Calculated properties

compound  case  functional  d(H–V) at the defect [Å]
4H-CSi  vanadium atom occupying a silicon lattice site adjacent to the hydrogen interstitial, 4H polytype, charge state -1, quasi-C3v point group  PBEsol at r2SCAN's lattice  1.680